First-principles data

Task: estimate the SevenNet-0 (machine-learned potential) result for Al6 Mn1 Si2 in P-62m.
Answer: ΔHf -0.1 eV per atom